{"compound": "TiN (titanium nitride)", "space_group": "Fm-3m", "system": "ordered substitutional alloy with Cu occupying 1/8 of the Ti sites, neutral Ti7CuN8 cell of symmetry R3m, in tension along [100], other stresses relaxed", "method": "r2SCAN", "remark": "the cell distorts with no load, and only one orientation of that was followed", "interatomic distance of the most elongated Cu-N neighbor pair at 0% strain in tension [Å]": 2.384, "interatomic distance of the most elongated Cu-N neighbor pair at 1% strain in tension [Å]": 2.479, "interatomic distance of the most elongated Cu-N neighbor pair at 2.5% strain in tension [Å]": 2.594, "interatomic distance of the most elongated Cu-N neighbor pair at 5% strain in tension [Å]": 2.742, "interatomic distance of the most elongated Cu-N neighbor pair at 6.2% strain in tension [Å]": 2.811, "interatomic distance of the most elongated Cu-N neighbor pair at 7.5% strain in tension [Å]": 2.875}